Relaxed structures from a DFT study of interstitial V at the 30° Shockley partial in Si (Fd-3m)

They can include metastable forms and reference structures, such as a clean host or a free molecule. Learned potentials proposed many of the starting structures, and made any amorphous part.

The defect in the dipole's cell (Si576V, charge +2, net moment 3 μB), relaxed in r2SCAN:
577
Lattice="20.5541 -18.8822 0.9265 19.5229 18.8822 -0.7957 0 0 15.3992" pbc="T T T"
Si 12.004 9.014 -0.296
Si 27.567 9.825 -0.265
Si 16.502 5.887 -0.151
Si 25.382 6.671 -0.176
Si 25.363 9.02 -0.185
Si 14.237 9.811 -0.208
Si 14.262 12.184 -0.164
Si 16.55 3.53 -0.085
Si 23.224 3.531 -0.072
Si 23.173 5.883 -0.126
Si 18.727 6.665 -0.124
Si 18.711 9.021 -0.138
Si 20.933 9.805 -0.135
Si 20.942 12.161 -0.106
Si 23.161 12.948 -0.133
Si 16.51 12.951 -0.118
Si 23.195 15.304 -0.066
Si 21.017 2.741 -0.047
Si 16.579 15.306 -0.024
Si 18.818 16.112 -0.017
Si 12.379 -0.412 0.14
Si 18.911 -0.398 0.082
Si 14.551 0.387 0.068
Si 21.115 0.388 0.061
Si 12.421 -2.779 0.265
Si 25.752 -2.741 0.25
Si 28.058 -6.675 0.402
Si 10.288 -6.035 0.435
Si 10.283 -3.727 0.436
Si 8.048 -6.726 0.555
Si 30.294 -5.871 0.55
Si 30.245 -3.417 0.567
Si 5.879 -2.774 0.67
Si 32.601 -2.714 0.841
Si 5.952 -0.393 0.849
Si 3.788 0.409 0.941
Si 39.56 -0.404 1.067
Si 37.373 0.407 1.127
Si 4.064 2.763 1.163
Si 6.332 3.526 1.244
Si 32.805 -0.361 1.268
Si 6.374 5.891 1.321
Si 33.115 3.615 1.434
Si 33.134 5.954 1.48
Si 8.623 6.64 1.521
Si 28.7 6.72 1.608
Si 28.688 9.058 1.631
Si 10.871 9.826 1.589
Si 9.185 -0.626 1.716
Si 10.949 2.691 1.681
Si 30.906 2.884 1.651
Si 13.139 5.874 1.685
Si 26.506 5.897 1.735
Si 15.361 9.032 1.736
Si 24.255 9.799 1.749
Si 13.173 3.511 1.763
Si 26.546 3.543 1.786
Si 19.843 5.88 1.81
Si 15.367 6.668 1.756
Si 22.06 6.664 1.8
Si 22.04 9.016 1.787
Si 17.594 9.807 1.783
Si 24.255 12.147 1.774
Si 17.611 12.166 1.815
Si 19.84 12.953 1.827
Si 28.821 -0.347 1.946
Si 24.474 0.393 1.94
Si 17.679 2.743 1.862
Si 24.348 2.746 1.851
Si 19.896 3.526 1.867
Si 19.893 15.309 1.903
Si 22.117 16.107 1.883
Si 15.595 -0.4 2.042
Si 22.27 -0.4 1.976
Si 11.246 0.365 2.037
Si 17.8 0.391 2.004
Si 17.968 -16.107 2.097
Si 20.195 -15.316 2.079
Si 20.175 -3.535 2.112
Si 15.723 -2.754 2.128
Si 22.392 -2.751 2.118
Si 20.239 -12.959 2.151
Si 15.823 -12.154 2.204
Si 22.47 -12.178 2.168
Si 15.821 -9.805 2.229
Si 22.482 -9.82 2.198
Si 18.037 -9.024 2.193
Si 24.715 -9.043 2.247
Si 18.012 -6.672 2.18
Si 24.7 -6.682 2.224
Si 13.569 -5.905 2.243
Si 20.229 -5.889 2.171
Si 13.525 -3.552 2.192
Si 26.87 -3.533 2.225
Si 11.387 -9.064 2.348
Si 26.933 -5.894 2.312
Si 9.17 -2.885 2.327
Si 30.886 0.626 2.27
Si 29.196 -9.86 2.409
Si 11.374 -6.726 2.371
Si 29.069 -2.663 2.401
Si 31.465 -6.674 2.489
Si 6.943 -5.957 2.499
Si 6.961 -3.619 2.545
Si 33.706 -5.91 2.677
Si 33.758 -3.552 2.74
Si 7.257 0.364 2.697
Si 36.021 -2.766 2.818
Si 2.72 -0.406 2.86
Si 0.531 0.402 2.913
Si 36.29 -0.414 3.036
Si 34.123 0.381 3.127
Si 7.477 2.704 3.152
Si 34.199 2.765 3.306
Si 32.028 6.72 3.424
Si 9.747 3.429 3.538
Si 29.791 3.723 3.545
Si 9.752 5.82 3.48
Si 29.788 6.031 3.544
Si 11.996 9.023 3.54
Si 11.987 6.642 3.58
Si 27.582 9.81 3.584
Si 14.317 2.735 3.729
Si 27.652 2.779 3.715
Si 16.495 5.884 3.698
Si 23.182 5.883 3.722
Si 18.721 6.664 3.727
Si 25.393 6.674 3.669
Si 18.709 9.021 3.71
Si 25.369 9.024 3.663
Si 14.233 9.808 3.651
Si 20.932 9.806 3.714
Si 14.263 12.175 3.684
Si 20.947 12.163 3.742
Si 23.169 12.95 3.715
Si 16.501 12.954 3.742
Si 21.025 2.742 3.801
Si 16.542 3.526 3.766
Si 23.232 3.529 3.775
Si 16.553 15.312 3.819
Si 23.217 15.307 3.779
Si 18.792 16.109 3.838
Si 18.954 -0.395 3.919
Si 25.518 -0.395 3.915
Si 14.438 0.385 3.949
Si 21.158 0.39 3.899
Si 27.686 0.413 3.851
Si 21.277 -16.113 3.997
Si 16.883 -15.312 4.045
Si 23.519 -15.322 4.022
Si 19.054 -2.749 4.027
Si 12.225 -0.43 4.047
Si 16.916 -12.955 4.111
Si 23.573 -12.963 4.096
Si 19.137 -12.171 4.085
Si 19.142 -9.815 4.114
Si 21.366 -9.034 4.119
Si 21.345 -6.678 4.104
Si 16.901 -5.891 4.106
Si 23.571 -5.899 4.134
Si 16.847 -3.539 4.052
Si 23.513 -3.543 4.068
Si 12.414 -2.775 4.123
Si 25.729 -2.742 4.117
Si 25.816 -12.191 4.163
Si 12.508 -9.831 4.244
Si 25.838 -9.824 4.185
Si 14.713 -9.027 4.164
Si 14.691 -6.678 4.156
Si 28.078 -9.047 4.304
Si 28.087 -6.668 4.259
Si 10.244 -5.915 4.292
Si 10.224 -3.554 4.299
Si 30.353 -3.461 4.322
Si 8.045 -6.726 4.407
Si 30.322 -5.847 4.362
Si 5.92 -2.793 4.512
Si 6.133 -0.431 4.636
Si 32.632 -2.724 4.654
Si 3.926 0.391 4.744
Si 30.935 0.617 4.723
Si 32.986 -0.398 5.027
Si 39.493 -0.405 4.955
Si 37.3 0.401 5.021
Si 4.083 2.755 5.003
Si 6.346 3.517 5.077
Si 6.383 5.885 5.161
Si 33.134 3.615 5.253
Si 33.141 5.953 5.323
Si 30.933 2.87 5.375
Si 8.629 6.641 5.365
Si 10.872 9.836 5.432
Si 10.921 2.678 5.546
Si 13.127 5.867 5.536
Si 28.696 6.724 5.507
Si 28.688 9.06 5.505
Si 13.157 3.499 5.617
Si 26.537 3.553 5.639
Si 26.499 5.904 5.594
Si 15.361 6.657 5.609
Si 22.062 6.663 5.646
Si 15.36 9.019 5.584
Si 22.038 9.015 5.635
Si 17.592 9.802 5.632
Si 24.254 9.796 5.599
Si 24.249 12.144 5.629
Si 28.988 -0.352 5.696
Si 17.683 2.746 5.708
Si 24.342 2.748 5.71
Si 19.899 3.527 5.714
Si 19.845 5.881 5.657
Si 17.617 12.161 5.658
Si 19.845 12.952 5.675
Si 19.898 15.309 5.741
Si 22.125 16.108 5.722
Si 15.631 -0.401 5.846
Si 17.826 0.394 5.824
Si 24.437 0.395 5.835
Si 20.184 -15.316 5.935
Si 22.242 -0.401 5.856
Si 17.955 -16.112 5.955
Si 20.234 -12.959 6.004
Si 15.827 -12.152 6.05
Si 22.465 -12.174 6.021
Si 22.483 -9.815 6.048
Si 18.037 -9.024 6.044
Si 18.011 -6.672 6.034
Si 20.228 -5.89 6.023
Si 13.533 -3.555 6.041
Si 20.168 -3.537 5.966
Si 15.73 -2.754 5.97
Si 22.382 -2.752 5.973
Si 11.088 0.347 5.987
Si 15.822 -9.804 6.08
Si 24.717 -9.036 6.097
Si 24.709 -6.674 6.073
Si 13.575 -5.907 6.085
Si 26.911 -3.515 6.067
Si 29.143 -2.683 6.148
Si 11.388 -9.066 6.174
Si 11.378 -6.73 6.172
Si 26.943 -5.881 6.151
Si 29.2 -9.859 6.253
Si 31.45 -6.664 6.324
Si 9.143 -2.875 6.305
Si 6.936 -5.96 6.354
Si 6.943 -3.623 6.424
Si 33.692 -5.899 6.518
Si 33.741 -3.532 6.592
Si 36 -2.76 6.674
Si 2.779 -0.405 6.655
Si 0.587 0.401 6.719
Si 7.091 0.393 6.651
Si 36.157 -0.398 6.932
Si 9.141 -0.622 6.961
Si 33.953 0.427 7.038
Si 7.448 2.722 7.021
Si 34.161 2.788 7.164
Si 9.745 5.827 7.331
Si 32.031 6.718 7.271
Si 9.732 3.438 7.393
Si 29.85 3.549 7.379
Si 29.832 5.91 7.386
Si 11.982 6.646 7.431
Si 11.995 9.027 7.381
Si 27.567 9.825 7.434
Si 16.501 5.887 7.548
Si 25.382 6.671 7.524
Si 25.363 9.02 7.515
Si 14.235 9.805 7.494
Si 14.268 12.171 7.508
Si 27.84 0.431 7.626
Si 14.331 2.735 7.574
Si 27.658 2.775 7.555
Si 16.55 3.531 7.615
Si 23.224 3.532 7.628
Si 23.172 5.884 7.574
Si 18.726 6.666 7.576
Si 18.71 9.022 7.56
Si 20.932 9.805 7.565
Si 20.941 12.161 7.594
Si 23.16 12.948 7.568
Si 16.507 12.952 7.582
Si 16.569 15.31 7.65
Si 23.195 15.304 7.633
Si 25.631 -0.391 7.731
Si 21.017 2.741 7.653
Si 18.809 16.109 7.68
Si 21.29 -16.114 7.838
Si 12.379 -0.412 7.839
Si 18.912 -0.397 7.782
Si 14.55 0.388 7.767
Si 21.116 0.388 7.762
Si 16.864 -15.313 7.898
Si 23.531 -15.324 7.861
Si 23.579 -12.965 7.939
Si 19.132 -12.172 7.937
Si 16.838 -3.537 7.905
Si 23.522 -3.537 7.914
Si 19.045 -2.75 7.88
Si 25.744 -2.74 7.945
Si 16.909 -12.956 7.962
Si 25.822 -12.196 8.005
Si 19.143 -9.815 7.964
Si 25.841 -9.828 8.03
Si 14.707 -9.031 8.015
Si 21.367 -9.032 7.969
Si 14.681 -6.682 8.008
Si 21.351 -6.675 7.954
Si 16.891 -5.89 7.957
Si 23.577 -5.893 7.981
Si 12.421 -2.779 7.965
Si 12.494 -9.817 8.094
Si 28.079 -9.046 8.147
Si 28.084 -6.666 8.103
Si 10.288 -6.035 8.134
Si 10.283 -3.727 8.135
Si 30.339 -3.449 8.139
Si 30.317 -5.838 8.205
Si 8.048 -6.726 8.254
Si 5.878 -2.774 8.37
Si 32.604 -2.707 8.511
Si 5.952 -0.393 8.548
Si 3.788 0.41 8.639
Si 39.556 -0.406 8.765
Si 37.368 0.403 8.814
Si 4.064 2.764 8.862
Si 6.332 3.528 8.943
Si 32.823 -0.37 8.973
Si 6.374 5.892 9.018
Si 33.117 3.613 9.13
Si 33.135 5.952 9.178
Si 8.624 6.643 9.218
Si 30.909 2.881 9.35
Si 28.7 6.719 9.308
Si 28.688 9.057 9.33
Si 10.87 9.837 9.277
Si 9.185 -0.626 9.415
Si 10.949 2.692 9.38
Si 13.138 5.875 9.377
Si 26.506 5.898 9.437
Si 15.362 9.028 9.432
Si 24.255 9.799 9.449
Si 13.173 3.512 9.462
Si 26.546 3.545 9.488
Si 19.843 5.88 9.51
Si 15.368 6.665 9.458
Si 22.06 6.664 9.5
Si 22.04 9.016 9.486
Si 17.593 9.806 9.482
Si 24.255 12.147 9.474
Si 17.609 12.165 9.509
Si 19.839 12.952 9.529
Si 28.827 -0.349 9.639
Si 24.475 0.394 9.639
Si 17.679 2.743 9.562
Si 24.348 2.747 9.552
Si 19.896 3.526 9.567
Si 19.892 15.309 9.596
Si 22.117 16.107 9.582
Si 15.595 -0.4 9.741
Si 22.27 -0.399 9.677
Si 11.245 0.366 9.736
Si 17.8 0.391 9.704
Si 17.967 -16.111 9.793
Si 20.193 -15.317 9.777
Si 20.239 -12.96 9.85
Si 20.174 -3.535 9.813
Si 15.723 -2.754 9.828
Si 22.391 -2.751 9.818
Si 15.823 -12.154 9.903
Si 22.469 -12.179 9.867
Si 15.821 -9.805 9.929
Si 22.482 -9.82 9.896
Si 18.037 -9.024 9.892
Si 24.715 -9.043 9.943
Si 18.012 -6.672 9.879
Si 24.701 -6.682 9.924
Si 13.569 -5.905 9.942
Si 20.229 -5.889 9.869
Si 13.525 -3.552 9.892
Si 26.874 -3.533 9.915
Si 29.084 -2.682 9.948
Si 11.388 -9.064 10.047
Si 26.934 -5.893 9.997
Si 9.169 -2.885 10.027
Si 30.898 0.62 9.956
Si 29.197 -9.856 10.099
Si 11.374 -6.726 10.07
Si 31.465 -6.66 10.157
Si 6.943 -5.957 10.199
Si 6.961 -3.619 10.245
Si 33.708 -5.908 10.347
Si 33.766 -3.548 10.399
Si 7.256 0.363 10.396
Si 36.027 -2.764 10.505
Si 2.719 -0.406 10.558
Si 0.53 0.402 10.609
Si 36.298 -0.412 10.733
Si 34.135 0.39 10.815
Si 7.476 2.704 10.85
Si 34.202 2.772 11.005
Si 32.028 6.719 11.123
Si 9.747 3.427 11.236
Si 29.793 3.721 11.242
Si 9.75 5.819 11.175
Si 29.789 6.03 11.244
Si 12.003 9.017 11.214
Si 11.988 6.634 11.277
Si 14.236 9.806 11.349
Si 27.582 9.811 11.284
Si 14.318 2.734 11.428
Si 27.655 2.775 11.416
Si 16.496 5.882 11.399
Si 23.182 5.883 11.422
Si 18.722 6.663 11.426
Si 25.393 6.675 11.37
Si 18.71 9.02 11.409
Si 25.369 9.024 11.363
Si 20.933 9.806 11.414
Si 14.254 12.177 11.354
Si 20.948 12.163 11.441
Si 16.5 12.95 11.442
Si 23.17 12.95 11.415
Si 27.692 0.406 11.542
Si 21.025 2.742 11.5
Si 16.543 3.524 11.467
Si 23.232 3.53 11.475
Si 16.563 15.308 11.497
Si 23.217 15.308 11.478
Si 18.801 16.111 11.536
Si 18.954 -0.395 11.619
Si 25.52 -0.394 11.615
Si 14.438 0.384 11.649
Si 21.157 0.39 11.598
Si 21.278 -16.112 11.694
Si 16.887 -15.31 11.742
Si 23.52 -15.321 11.721
Si 19.053 -2.749 11.727
Si 12.225 -0.43 11.746
Si 16.917 -12.953 11.81
Si 23.574 -12.961 11.795
Si 19.137 -12.17 11.784
Si 19.142 -9.814 11.813
Si 21.366 -9.034 11.818
Si 21.343 -6.678 11.803
Si 16.901 -5.891 11.805
Si 23.568 -5.898 11.83
Si 16.846 -3.539 11.752
Si 23.516 -3.543 11.768
Si 12.414 -2.775 11.822
Si 25.734 -2.74 11.804
Si 25.818 -12.189 11.86
Si 12.508 -9.831 11.944
Si 25.837 -9.82 11.882
Si 14.713 -9.027 11.864
Si 14.691 -6.678 11.855
Si 30.326 -3.405 11.924
Si 28.082 -9.044 11.995
Si 28.071 -6.66 11.96
Si 10.244 -5.915 11.992
Si 30.317 -5.843 12.035
Si 10.224 -3.554 11.999
Si 8.046 -6.725 12.106
Si 5.92 -2.793 12.212
Si 32.662 -2.678 12.294
Si 6.133 -0.431 12.335
Si 3.926 0.391 12.443
Si 30.943 0.622 12.412
Si 33.004 -0.369 12.73
Si 39.499 -0.404 12.655
Si 37.309 0.406 12.714
Si 4.083 2.755 12.702
Si 6.346 3.515 12.777
Si 6.38 5.883 12.86
Si 33.136 3.618 12.952
Si 33.141 5.955 13.024
Si 30.934 2.874 13.075
Si 8.628 6.631 13.064
Si 10.873 9.757 13.134
Si 10.921 2.678 13.245
Si 13.129 5.864 13.234
Si 28.696 6.724 13.206
Si 28.688 9.06 13.204
Si 13.158 3.496 13.316
Si 26.538 3.55 13.338
Si 26.5 5.902 13.294
Si 15.362 6.657 13.308
Si 22.062 6.663 13.345
Si 15.362 9.021 13.283
Si 22.039 9.015 13.334
Si 17.595 9.801 13.331
Si 24.254 9.797 13.298
Si 24.251 12.145 13.328
Si 29.003 -0.344 13.39
Si 17.684 2.745 13.408
Si 24.342 2.748 13.409
Si 19.899 3.527 13.414
Si 19.846 5.881 13.357
Si 17.617 12.159 13.358
Si 19.846 12.951 13.374
Si 19.9 15.308 13.441
Si 22.128 16.108 13.422
Si 15.631 -0.401 13.546
Si 17.826 0.393 13.524
Si 24.436 0.395 13.533
Si 20.187 -15.315 13.634
Si 22.242 -0.401 13.556
Si 17.958 -16.107 13.653
Si 20.235 -12.958 13.703
Si 15.828 -12.152 13.749
Si 22.465 -12.174 13.72
Si 22.481 -9.816 13.747
Si 18.037 -9.024 13.743
Si 18.01 -6.672 13.733
Si 20.227 -5.89 13.722
Si 13.532 -3.556 13.74
Si 20.17 -3.537 13.666
Si 15.729 -2.755 13.669
Si 22.385 -2.753 13.672
Si 11.088 0.346 13.686
Si 15.822 -9.803 13.779
Si 24.715 -9.039 13.796
Si 24.696 -6.678 13.772
Si 13.575 -5.908 13.784
Si 26.901 -3.526 13.759
Si 29.13 -2.681 13.845
Si 11.388 -9.066 13.873
Si 11.378 -6.73 13.871
Si 26.928 -5.887 13.85
Si 29.177 -9.867 13.951
Si 31.437 -6.755 14.035
V 31.459 -4.27 14.046
Si 9.143 -2.875 14.004
Si 6.937 -5.96 14.053
Si 6.943 -3.623 14.124
Si 33.711 -5.904 14.212
Si 33.821 -3.484 14.297
Si 7.091 0.392 14.35
Si 36.074 -2.734 14.376
Si 2.781 -0.405 14.355
Si 0.59 0.402 14.42
Si 36.169 -0.372 14.636
Si 9.141 -0.623 14.66
Si 33.958 0.435 14.748
Si 7.447 2.722 14.722
Si 34.163 2.798 14.867
Si 9.743 5.824 15.034
Si 32.03 6.719 14.971
Si 9.732 3.436 15.093
Si 29.85 3.549 15.079
Si 29.831 5.911 15.086
Si 11.985 6.633 15.131
Si 27.841 0.42 15.328
Si 14.331 2.734 15.274
Si 27.66 2.769 15.253
Si 25.629 -0.393 15.429
Si 21.291 -16.113 15.538
Si 16.868 -15.311 15.599
Si 23.532 -15.324 15.561
Si 23.578 -12.965 15.639
Si 19.133 -12.171 15.636
Si 16.838 -3.537 15.604
Si 23.526 -3.537 15.611
Si 19.045 -2.75 15.579
Si 16.91 -12.954 15.663
Si 25.822 -12.199 15.707
Si 19.143 -9.815 15.664
Si 25.835 -9.83 15.732
Si 14.707 -9.031 15.714
Si 21.367 -9.032 15.669
Si 14.68 -6.682 15.708
Si 21.348 -6.675 15.653
Si 16.891 -5.89 15.657
Si 23.574 -5.894 15.683
Si 12.493 -9.817 15.794
Si 28.076 -9.056 15.856
